Q: What does r2SCAN+rVV10 give for orthorhombic ThTlBr5 in Immm?
A: The electric field gradient (EFG) V_zz at thallium nuclei is 8.84 ×10²¹ V/m², the asymmetry parameter of the electric field gradient at Tl is 0.47, the electric field gradient (EFG) V_zz at thorium nuclei is 29.9 ×10²¹ V/m², the asymmetry parameter of the electric field gradient at Th is 0.12, the abs(C_Q) for Th is 2245 MHz and the max. NQR freq. (Th) is 671 MHz.